DFT results

PBEsol run on Pb₄SSe₂Te [P2/m] finished: shear modulus (Hill average) = 29.11 GPa, Young's modulus (Hill average) = 73.62 GPa, Poisson's ratio (Hill average) = 0.265, longitudinal speed of sound in a polycrystal = 3.329 km/s, transverse speed of sound in a polycrystal = 1.883 km/s, elastic Debye temperature = 203.0 K
vdW-DF3-opt2 run on Mo₃Nb₂Ta [P4/mmm] finished: density of states within about 0.4 eV of the Fermi level = 0.720 states/eV per atom
HISS run on Co₁₀SiGe [Imm2] (remark: doubtful: the cell isn't fully relaxed) finished: calculated band gap = 0.0 eV
LDA run on La₂Ca₂O₂S₃ [C2/m] finished: formation energy = -2.8 eV per atom
HSE06 run on Pb₄Mg₃S₇ [R-3m], uniaxial ε_[0001] = +2.25%, ε⊥ = 0 finished: calculated smallest direct gap = 1.531 eV
PBEsol run on NaRbAsH [P3m1], constrained to the CsNaAsH lattice (remark: without LO-TO splitting) finished: highest zone-center phonon frequency = 1907 cm⁻¹
PBEsol run on Rh₂CaB₂ [Fddd] finished: electron-phonon coupling constant λ = 0.218, electrons' mean free path at 300 K = 10.70 nm
PBE0 run on Mg2ZnCdTi2O8 [Imm2] finished: volume = 11 Å³ per atom
WC run on InAgLiCl₃ [Imm2] (remark: doubtful: it includes the strain energy of another functional's geometry) finished: energy of mixing from Li2InCl3 and Ag2InCl3 in the Immm structure = 9.853 meV/atom
HSE06 run on Co₄S₃OCl₄ [P3m1] (remark: doubtful) finished: mean electron effective mass = 1.19 electron masses
r2SCAN run on CuTa₂ [P2₁/m] finished: volume = 16 Å³ per atom
r2SCAN+rVV10 run on Al₂GaCo [Cmcm] finished: volume = 14 Å³ per atom